Q: What does r²SCAN give for HfPd$_5$Ge [P4/mmm, #123]?
A: The density is 11.61 g/cm³, the energy above competing phases is -13 meV/atom, the cohesive energy is 5.13 eV/atom and the states at Fermi level is 0.20 per eV per atom.

Q: What does r²SCAN give for Ca4MgAl2Si3O14 [P1]?
A: The density is 3.00 g/cm³, the energy above competing phases is 35 meV/atom and the cohesive energy is 6.22 eV/atom.
In the lab, Ca4MgAl2Si3O14 (melilite, P-421m) shows a density of 2.95 g/cm³.

Task: estimate the r2SCAN+rVV10 result for Sb2AsS2 [C2/m].
Answer: density 5.17 g/cm³, energy above competing phases -9 meV/atom and cohesive energy 3.17 eV/atom
In experiments on it, the density is 5.21 g/cm³ (paakkonenite).

Task: estimate the r2SCAN+U result for Ba(VO)$_2$(AsO$_4$)$_2$ [P2$_1$/c, #14].
Answer: density 4.36 g/cm³ and energy above competing phases 3 meV/atom

Q: What does r²SCAN give for Y8Pd7AgBi8 [F-43m]?
A: The density is 8.89 g/cm³, the energy above competing phases is 42 meV/atom, the cohesive energy is 4.42 eV/atom and the states at Fermi level is 0.22 per eV per atom.

Q: What does r²SCAN give for Ba$_{16}$Hf$_7$GeO$_{32}$ [P4/mmm, #123]?
A: The density is 7.25 g/cm³, the energy above competing phases is 21 meV/atom and the cohesive energy is 6.38 eV/atom.

Q: What does r2SCAN+rVV10 give for K2TiTeO6 [R3]?
A: The density is 4.00 g/cm³, the energy above competing phases is -8 meV/atom and the cohesive energy is 4.80 eV/atom.

Task: estimate the r2SCAN+rVV10 result for YWB$_4$ [Pbam, #55] (non-spin-polarized).
Answer: density 8.29 g/cm³ and cohesive energy 6.97 eV/atom